DFT results

formula  symmetry  case  theory  cell volume per atom [A^3/atom]
orthorhombic Al₂InN₃  Imm2  (010) plane strained biaxially by +1%  GAM  12.5
rhombohedral PtPdH₆  R3̄  -  LDA  7.8
tetragonal Mg₄Sr₂Ba₂SiGe₃  I4mm  -  PBEsol  26.7
MgZnO2  P-4m2  at 5 GPa  PET-OMat-S (machine-learned potential)  11.8
monoclinic AuBaSi₂P₃  P2₁/m  -  optB88-vdW  23.9
trigonal MoTa₅  P3̄m1  -  HSE06  17.6
rhombohedral PbSn₄SeTe₄  R3m  -  HSE12  32.0
cubic Al₂Y₆C  Fm3̄m  -  MS-B86bl  25.7
orthorhombic Ga₂In₂AsSb₃  Pmm2  (100) plane strained biaxially by +1%  SG4  30.2
monoclinic Si₄Ge₃Sn  Pm  -  PBEsol  22.6
tetragonal Al₄CN₂O  I4̄2m  external pressure of 12 GPa  PET-OMAD-S (machine-learned potential)  10.2
orthorhombic In₃Pd₃Pt₃Sc₂Zr  Imm2  (100) plane strained biaxially by -1%  r2SCAN  17.4